Calculated properties

We ran PET-MAD-S 1.6 (machine-learned potential) on hexagonal ordered In$_{0.75}$Al$_{0.25}$B$_{2}$ (P6/mmm) and found that its C$_{44}$ is 42.31 GPa, its VRH Poisson's ratio is 0.247, its longitudinal wave speed c$_{L}$ in a polycrystal is 6.900 km/s, its polycrystalline transverse sound velocity is 3.998 km/s and its θ$_{D}$ from elastic constants is 594.8 K.

We ran PET-OMat-S (machine-learned potential) on rhombohedral TiW$_{6}$Al (R-3m) and found that its C$_{44}$ is 70.18 GPa, its VRH Poisson's ratio is 0.354, its longitudinal wave speed c$_{L}$ in a polycrystal is 4.756 km/s, its polycrystalline transverse sound velocity is 2.259 km/s and its θ$_{D}$ from elastic constants is 300.8 K.

When rhombohedral Al$_{3}$B$_{2}$Sb$_{3}$As$_{2}$ (R3m) is calculated with PET-MAD-S 1.6 (machine-learned potential), the C$_{44}$ is 37.71 GPa, the VRH Poisson's ratio is 0.254, the Vickers hardness (empirical model) is 6.080 GPa, the longitudinal wave speed c$_{L}$ in a polycrystal is 5.180 km/s, the polycrystalline transverse sound velocity is 2.973 km/s and the θ$_{D}$ from elastic constants is 348.2 K.

When tetragonal Pt$_{8}$Ag (I4/mmm) is calculated with SevenNet-l3i5 (machine-learned potential), the C$_{44}$ is 71.75 GPa, the VRH Poisson's ratio is 0.384, the longitudinal wave speed c$_{L}$ in a polycrystal is 3.712 km/s, the polycrystalline transverse sound velocity is 1.612 km/s and the θ$_{D}$ from elastic constants is 215.3 K.

We ran MACE-MPA-0 (machine-learned potential) on hexagonal Sc$_{3}$Pd$_{2}$Zn$_{3}$Ga (P-6) and found that its C$_{44}$ is 53.40 GPa, its VRH Poisson's ratio is 0.315, its longitudinal wave speed c$_{L}$ in a polycrystal is 4.511 km/s, its polycrystalline transverse sound velocity is 2.344 km/s and its θ$_{D}$ from elastic constants is 300.7 K.

We ran SevenNet-l3i5 (machine-learned potential) on tetragonal Nb$_{5}$Mo$_{4}$Co (P4/mmm) and found that its C$_{44}$ is 33.33 GPa, its VRH Poisson's ratio is 0.422, its longitudinal wave speed c$_{L}$ in a polycrystal is 5.410 km/s, its polycrystalline transverse sound velocity is 1.991 km/s and its θ$_{D}$ from elastic constants is 263.4 K.

When rhombohedral Y$_{6}$MoO$_{12}$ (R-3) is calculated with PET-OMat-S (machine-learned potential), the C$_{44}$ is 72.14 GPa, the VRH Poisson's ratio is 0.296, the longitudinal wave speed c$_{L}$ in a polycrystal is 6.573 km/s, the polycrystalline transverse sound velocity is 3.541 km/s and the θ$_{D}$ from elastic constants is 491.6 K.

We ran MACE-MPA-0 (machine-learned potential) on tetragonal Hf$_{2}$VRu (P4/mmm) (lattice fixed to that of Hf$_{2}$TaRu) and found that its C$_{44}$ is 46.24 GPa, its VRH Poisson's ratio is 0.299, its longitudinal wave speed c$_{L}$ in a polycrystal is 3.861 km/s, its polycrystalline transverse sound velocity is 2.069 km/s and its θ$_{D}$ from elastic constants is 259.7 K.

When trigonal Li$_{2}$Nb$_{2}$SeTe$_{3}$ (P3m1) (P = 4 GPa) is calculated with CHGNet 0.3.0 (machine-learned potential), the C$_{44}$ is 35.75 GPa, the VRH Poisson's ratio is 0.319, the longitudinal wave speed c$_{L}$ in a polycrystal is 3.670 km/s, the polycrystalline transverse sound velocity is 1.893 km/s and the θ$_{D}$ from elastic constants is 232.0 K.

We ran MACE-MPA-0 (machine-learned potential) on trigonal Ba$_{2}$SrScTi$_{2}$O$_{9}$ (P-3m1) and found that its C$_{44}$ is 74.60 GPa, its VRH Poisson's ratio is 0.273, its longitudinal wave speed c$_{L}$ in a polycrystal is 6.800 km/s, its polycrystalline transverse sound velocity is 3.798 km/s and its θ$_{D}$ from elastic constants is 530.0 K.

When trigonal Li$_{7}$Ag$_{2}$ (P-31m) is calculated with MACE-MPA-0 (machine-learned potential), the C$_{44}$ is 8.31 GPa, the VRH Poisson's ratio is 0.357, the longitudinal wave speed c$_{L}$ in a polycrystal is 3.682 km/s, the polycrystalline transverse sound velocity is 1.736 km/s and the θ$_{D}$ from elastic constants is 222.9 K.

We ran GGA-PBEsol on tetragonal HfMnGa (I4mm) and found that its C$_{44}$ is 79.72 GPa, its VRH Poisson's ratio is 0.308, its longitudinal wave speed c$_{L}$ in a polycrystal is 4.785 km/s, its polycrystalline transverse sound velocity is 2.520 km/s and its θ$_{D}$ from elastic constants is 339.8 K.

When Pb4CdS3Se2 (I4/mmm) is calculated with MACE-MPA-0 (machine-learned potential), the C$_{44}$ is 10.28 GPa, the VRH Poisson's ratio is 0.263, the longitudinal wave speed c$_{L}$ in a polycrystal is 2.890 km/s, the polycrystalline transverse sound velocity is 1.638 km/s and the θ$_{D}$ from elastic constants is 179.3 K.

We ran PET-OMat-S (machine-learned potential) on HfMn2Zn3 (P4/mmm) (remark: not the ground state) and found that its C$_{44}$ is 83.74 GPa and its VRH Poisson's ratio is 0.365.

We ran MACE-MPA-0 (machine-learned potential) on CoPt12Rh3 (P4/mmm) and found that its C$_{44}$ is 98.56 GPa, its VRH Poisson's ratio is 0.357, its longitudinal wave speed c$_{L}$ in a polycrystal is 4.372 km/s, its polycrystalline transverse sound velocity is 2.060 km/s and its θ$_{D}$ from elastic constants is 278.8 K.

We ran MACE-MPA-0 (machine-learned potential) on rhombohedral BaNiGe$_{2}$ (R-3m) and found that its C$_{44}$ is 38.32 GPa, its VRH Poisson's ratio is 0.281, its longitudinal wave speed c$_{L}$ in a polycrystal is 4.059 km/s, its polycrystalline transverse sound velocity is 2.239 km/s and its θ$_{D}$ from elastic constants is 263.2 K.

When tetragonal Sc$_{2}$AuAl (P4/mmm) is calculated with PET-MAD-S 1.6 (machine-learned potential), the C$_{44}$ is 62.04 GPa, the VRH Poisson's ratio is 0.311, the longitudinal wave speed c$_{L}$ in a polycrystal is 4.505 km/s, the polycrystalline transverse sound velocity is 2.361 km/s and the θ$_{D}$ from elastic constants is 292.8 K.

When tetragonal MgLa$_{2}$Cu$_{3}$Al$_{4}$ (P-4m2) is calculated with HSE, the C$_{44}$ is 52.12 GPa, the VRH Poisson's ratio is 0.287, the longitudinal wave speed c$_{L}$ in a polycrystal is 4.945 km/s, the polycrystalline transverse sound velocity is 2.702 km/s and the θ$_{D}$ from elastic constants is 329.8 K.

When rhombohedral Rb$_{3}$KIn$_{4}$As$_{4}$H$_{4}$ (R3m) is calculated with PET-OMAD-S (machine-learned potential), the C$_{44}$ is 14.35 GPa, the VRH Poisson's ratio is 0.255, the longitudinal wave speed c$_{L}$ in a polycrystal is 3.316 km/s, the polycrystalline transverse sound velocity is 1.902 km/s and the θ$_{D}$ from elastic constants is 213.6 K.

When trigonal WMoSi$_{4}$C$_{6}$ (P3m1) is calculated with SevenNet-0 (machine-learned potential), the C$_{44}$ is 53.82 GPa, the VRH Poisson's ratio is 0.354, the longitudinal wave speed c$_{L}$ in a polycrystal is 7.329 km/s, the polycrystalline transverse sound velocity is 3.480 km/s and the θ$_{D}$ from elastic constants is 521.0 K.

We ran r²SCAN on tetragonal CuIn$_{2}$BiSe$_{2}$ (I-4m2) and found that its C$_{44}$ is 22.29 GPa, its VRH Poisson's ratio is 0.338, its longitudinal wave speed c$_{L}$ in a polycrystal is 3.401 km/s, its polycrystalline transverse sound velocity is 1.681 km/s and its θ$_{D}$ from elastic constants is 183.1 K.

We ran SevenNet-l3i5 (machine-learned potential) on rhombohedral CoTiCl$_{6}$ (R-3) and found that its C$_{44}$ is 31.26 GPa, its VRH Poisson's ratio is 0.056, its longitudinal wave speed c$_{L}$ in a polycrystal is 4.079 km/s, its polycrystalline transverse sound velocity is 2.797 km/s and its θ$_{D}$ from elastic constants is 320.5 K.

We ran CHGNet 0.3.0 (machine-learned potential) on trigonal TlNiInF$_{6}$ (P312) and found that its C$_{44}$ is 9.42 GPa, its VRH Poisson's ratio is 0.367, its longitudinal wave speed c$_{L}$ in a polycrystal is 3.031 km/s, its polycrystalline transverse sound velocity is 1.389 km/s and its θ$_{D}$ from elastic constants is 177.9 K.

When tetragonal MgBeZn$_{2}$Se$_{4}$ (I-42m) is calculated with MACE-MPA-0 (machine-learned potential), the C$_{44}$ is 37.46 GPa, the VRH Poisson's ratio is 0.299, the longitudinal wave speed c$_{L}$ in a polycrystal is 4.644 km/s, the polycrystalline transverse sound velocity is 2.488 km/s and the θ$_{D}$ from elastic constants is 291.9 K.